{"compound": "the first transition state in the aqueous cleavage of the Si-Si bond of SiH(OSiH3)(SiH3)-SiH3 (a cluster model of silicon's native oxide) by OH⁻", "system": "3 further explicit waters, etchant at 1 mol/L, associative path; at this point: Si-O forms and H transfer", "method": "B3LYP-D4/C-PCM", "Si-Si distance (bond to the leaving group) [Å]": 2.344, "magnitude of the imaginary frequency [cm-1]": 359, "Si-O distance (forming bond) [Å]": 2.554, "angle between the forming bond and the bond to the leaving group [degrees]": 76}
{"compound": "SiH2(OH)-SiF3 dissolved in water", "system": "dash indicates the target bond, before onset of attack", "method": "B3LYP-D4/C-PCM", "Si-Si distance (bond to the leaving group) [Å]": 2.350}
{"compound": "the second intermediate in the aqueous cleavage of the Si-Si bond of Si(OH)-Si under the dimer of a nine-atom cage cut from Si(100) and capped with H (a cluster model of silicon) by HF2⁻", "system": "3 further explicit waters, etchant at 1 mol/L, associative path; at this point: with the bond broken and a new group on the center", "method": "B3LYP-D4/C-PCM", "Si-Si distance (bond to the leaving group) [Å]": 3.957, "Si-F distance (new bond) [Å]": 1.639, "angle between the new bond and the bond to the leaving group [degrees]": 154}
{"compound": "first intermediate in the aqueous cleavage of the Si-Si bond of SiH(SiH3)(OH)-SiH3 (a cluster model of silicon) by HF2⁻", "system": "3 further explicit waters, etchant at 1 mol/L, associative path; at this point: adduct", "method": "B3LYP-D4/C-PCM", "Si-Si distance (bond to the leaving group) [Å]": 2.357, "Si-F distance (new bond) [Å]": 1.886, "angle between the new bond and the bond to the leaving group [degrees]": 87}